Computed values

Calculations on the SiF3⁺ + O2CH dissociation channel of isolated SiF3(O2CH)⁺ with ωB97M-V//ωB97X-D3(BJ) (remark: not checked against measurements) yield a dissociation energy at 0 K of 3.24 eV.
With ωB97M-V//ωB97X-D3(BJ), we obtain for the gas-phase abstraction TiCpCl3 + H → TiCpCl2 + HCl a Eckart tunneling factor at the highest transition state (100 °C) of 4.6, a Eckart tunneling factor at the highest transition state (200 °C) of 2.5, a Eckart tunneling factor at the highest transition state (300 °C) of 1.9 and a Eckart tunneling factor at the highest transition state (400 °C) of 1.6.